First-principles data

A surface As atom (bonded to 3 Ga, and to Ta of the adsorbate; 0.2 Å below the adsorbate-free surface's top heavy atom) beside intact adsorbed TaCl5 on clean GaAs(110) slab (surface concentration Γ = 0.74 nm⁻²) was studied in PBEsol ΔSCF on r2SCAN+rVV10 geometries (remark: its lab check passed, but had no case like this; its calibration, in a metal, may not carry over), where its As 3d5/2 BE (vs. E_vac of the adsorbate-free surface, one-point calibration to experiment) equals 45.89 eV.